## Sr2Au3Ge (space group R-3m)
DFT-PBEsol results
lowest optical phonon at the zone centre (negative if imaginary): 44.82 cm⁻¹

## Cd3TiRh4 (space group #123)
PET-OMat-S (machine-learned potential) results
bulk modulus: 148 GPa